First-principles data

According to rev-vdW-DF2, the surface reaction BCl(ads) → B(ads) + Cl(ads) on Mo(110) (remark: this method missed its lab check) has an activation energy from the adsorbed reactant of 0.37 eV.